{"formula": "rhombohedral YV2SbO6", "sg": "No. 146", "xc": "PBE+U", "a [Å]": 5.458, "c [Å]": 14.64}